Computed values

DFT (PBEsol) gives BaGa2Se2Te2 (Cccm) a ΔH_f of -0.91 eV per atom.
TM predicts that ScPt7 (Fm-3m) has a ΔH_f of -0.49 eV per atom.
BEEF-vdW predicts that ordered Si0.5Ge0.25Sn0.25 (Cm) (uniaxially strained by -1.5% along [010]) (remark: without LO-TO splitting) has a highest optical phonon frequency at Γ of 418 1/cm.
PET-OMAD-S (machine-learned potential) gives Y2HfTi3Ir4 (C222) (uniaxially strained by -0.8% along [100]) an average volume per atom of 19.3 A^3/atom.